BaSrCuGe (#160)
functional: r²SCAN+rVV10
absorption cross section per unit volume of a small sphere in water from 400 to 700 nm: 29 μm²/μm³
absorption cross section per unit volume of a small sphere in water from 700 to 1350 nm: 10 μm²/μm³

Y4AgZn3 (P4/mmm)
functional: r²SCAN
absorption cross section per unit volume of a small sphere in water from 400 to 700 nm: 19 μm²/μm³
absorption cross section per unit volume of a small sphere in water from 700 to 1350 nm: 7.3 μm²/μm³

La2In3Ge2 (#12)
functional: r²SCAN
absorption cross section per unit volume of a small sphere in water from 400 to 700 nm: 14 μm²/μm³
absorption cross section per unit volume of a small sphere in water from 700 to 1350 nm: 4.3 μm²/μm³

ordered Hf3In0.5Al0.5 (#123)
functional: r²SCAN
absorption cross section per unit volume of a small sphere in water from 400 to 700 nm: 14 μm²/μm³
absorption cross section per unit volume of a small sphere in water from 700 to 1350 nm: 4.2 μm²/μm³

SrPd4Au2 (#139)
functional: r²SCAN
absorption cross section per unit volume of a small sphere in water from 400 to 700 nm: 19 μm²/μm³
absorption cross section per unit volume of a small sphere in water from 700 to 1350 nm: 6.2 μm²/μm³

NiRhZnSn (#216)
functional: r²SCAN
absorption cross section per unit volume of a small sphere in water from 400 to 700 nm: 22 μm²/μm³
absorption cross section per unit volume of a small sphere in water from 700 to 1350 nm: 9.1 μm²/μm³

SrCoGa (#129)
functional: r²SCAN+rVV10
absorption cross section per unit volume of a small sphere in water from 400 to 700 nm: 24 μm²/μm³
absorption cross section per unit volume of a small sphere in water from 700 to 1350 nm: 6.6 μm²/μm³

Ca2Pt4Sn3Sb (#115)
functional: r²SCAN
absorption cross section per unit volume of a small sphere in water from 400 to 700 nm: 29 μm²/μm³
absorption cross section per unit volume of a small sphere in water from 700 to 1350 nm: 4.7 μm²/μm³

CaMgPt2Al (#119)
functional: r²SCAN
absorption cross section per unit volume of a small sphere in water from 400 to 700 nm: 25 μm²/μm³
absorption cross section per unit volume of a small sphere in water from 700 to 1350 nm: 5.9 μm²/μm³

SrLaPdGe2 (C2/m)
functional: r²SCAN
absorption cross section per unit volume of a small sphere in water from 400 to 700 nm: 17 μm²/μm³
absorption cross section per unit volume of a small sphere in water from 700 to 1350 nm: 6.1 μm²/μm³

Mg2TiAl5 (I4/mmm)
functional: r²SCAN
absorption cross section per unit volume of a small sphere in water from 400 to 700 nm: 8.6 μm²/μm³
absorption cross section per unit volume of a small sphere in water from 700 to 1350 nm: 3.1 μm²/μm³

Ba4GaNb3O12 (#229)
functional: r²SCAN
absorption cross section per unit volume of a small sphere in water from 400 to 700 nm: 0.90 μm²/μm³
absorption cross section per unit volume of a small sphere in water from 700 to 1350 nm: 15 μm²/μm³

CaRu4Ge6 (I-42m)
functional: r²SCAN
absorption cross section per unit volume of a small sphere in water from 400 to 700 nm: 8.9 μm²/μm³
absorption cross section per unit volume of a small sphere in water from 700 to 1350 nm: 5.0 μm²/μm³

ZrAu6Zn5 (#65)
functional: r²SCAN
absorption cross section per unit volume of a small sphere in water from 400 to 700 nm: 12 μm²/μm³
absorption cross section per unit volume of a small sphere in water from 700 to 1350 nm: 3.4 μm²/μm³

Nb2Au3 (#139)
functional: r²SCAN
absorption cross section per unit volume of a small sphere in water from 400 to 700 nm: 19 μm²/μm³
absorption cross section per unit volume of a small sphere in water from 700 to 1350 nm: 4.2 μm²/μm³

Sr2PdAu3As4 (#115)
functional: r²SCAN
absorption cross section per unit volume of a small sphere in water from 400 to 700 nm: 21 μm²/μm³
absorption cross section per unit volume of a small sphere in water from 700 to 1350 nm: 8.4 μm²/μm³

TiRu3Ga2 (#123)
functional: r²SCAN
absorption cross section per unit volume of a small sphere in water from 400 to 700 nm: 7.9 μm²/μm³
absorption cross section per unit volume of a small sphere in water from 700 to 1350 nm: 8.3 μm²/μm³

Y2Ru12Si7 (P-6)
functional: r²SCAN
absorption cross section per unit volume of a small sphere in water from 400 to 700 nm: 14 μm²/μm³
absorption cross section per unit volume of a small sphere in water from 700 to 1350 nm: 4.9 μm²/μm³

BaMg2InGe (#107)
functional: r²SCAN
absorption cross section per unit volume of a small sphere in water from 400 to 700 nm: 17 μm²/μm³
absorption cross section per unit volume of a small sphere in water from 700 to 1350 nm: 6.1 μm²/μm³

LaMg15 (#187)
functional: r²SCAN
absorption cross section per unit volume of a small sphere in water from 400 to 700 nm: 8.8 μm²/μm³
absorption cross section per unit volume of a small sphere in water from 700 to 1350 nm: 1.9 μm²/μm³

CaMgBi (I4/mmm)
functional: r²SCAN+rVV10
absorption cross section per unit volume of a small sphere in water from 400 to 700 nm: 10 μm²/μm³
absorption cross section per unit volume of a small sphere in water from 700 to 1350 nm: 2.8 μm²/μm³

Ca2Pt4CuSb3 (#115)
functional: r²SCAN
absorption cross section per unit volume of a small sphere in water from 400 to 700 nm: 21 μm²/μm³
absorption cross section per unit volume of a small sphere in water from 700 to 1350 nm: 8.2 μm²/μm³

Sr2PtAu3Al4 (#115)
functional: r²SCAN
absorption cross section per unit volume of a small sphere in water from 400 to 700 nm: 24 μm²/μm³
absorption cross section per unit volume of a small sphere in water from 700 to 1350 nm: 4.3 μm²/μm³

CaMg2Zn (#63)
functional: r²SCAN
absorption cross section per unit volume of a small sphere in water from 400 to 700 nm: 23 μm²/μm³
absorption cross section per unit volume of a small sphere in water from 700 to 1350 nm: 3.0 μm²/μm³

IrInGa (P-62m)
functional: r²SCAN
absorption cross section per unit volume of a small sphere in water from 400 to 700 nm: 18 μm²/μm³
absorption cross section per unit volume of a small sphere in water from 700 to 1350 nm: 3.6 μm²/μm³

HoNiC2 (Amm2)
functional: r²SCAN
absorption cross section per unit volume of a small sphere in water from 400 to 700 nm: 15 μm²/μm³
absorption cross section per unit volume of a small sphere in water from 700 to 1350 nm: 7.3 μm²/μm³

YCu4As2 (#136)
functional: r²SCAN
absorption cross section per unit volume of a small sphere in water from 400 to 700 nm: 13 μm²/μm³
absorption cross section per unit volume of a small sphere in water from 700 to 1350 nm: 6.2 μm²/μm³

Ba2Au6InGa (C2/m)
functional: r²SCAN
absorption cross section per unit volume of a small sphere in water from 400 to 700 nm: 28 μm²/μm³
absorption cross section per unit volume of a small sphere in water from 700 to 1350 nm: 5.2 μm²/μm³

La5SnTe4 (I4/m)
functional: r²SCAN+rVV10
absorption cross section per unit volume of a small sphere in water from 400 to 700 nm: 18 μm²/μm³
absorption cross section per unit volume of a small sphere in water from 700 to 1350 nm: 15 μm²/μm³

SrMgZn2 (#62)
functional: r²SCAN
absorption cross section per unit volume of a small sphere in water from 400 to 700 nm: 28 μm²/μm³
absorption cross section per unit volume of a small sphere in water from 700 to 1350 nm: 3.9 μm²/μm³

Ca3Cu3Al8 (#12)
functional: r²SCAN
absorption cross section per unit volume of a small sphere in water from 400 to 700 nm: 13 μm²/μm³
absorption cross section per unit volume of a small sphere in water from 700 to 1350 nm: 4.2 μm²/μm³

Cs2AgPdF6 (#225)
functional: r²SCAN
absorption cross section per unit volume of a small sphere in water from 400 to 700 nm: 21 μm²/μm³
absorption cross section per unit volume of a small sphere in water from 700 to 1350 nm: 8.0 μm²/μm³